Simulation summary

clean Mo(110) vs. amorphous SiO2 with 4.1 OH/nm², initial uptake of MoOCl4 after the inhibitor butanal (100 Pa; a full layer wherever it stays), precursor gas at 10 Pa by transition-state theory on r²SCAN+rVV10 (no better than guessing on published processes) (remark: this method missed its lab check on sticking probabilities; first steps on ideal surfaces, not a film's selectivity; one patch of a glass that a learned potential made; the slab has a lower form; this approach missed its lab check on selectivity; uptake on Mo(110) is rough) => log10(R_Mo(110)/R_SiO2) for uptake at 250 °C 1.2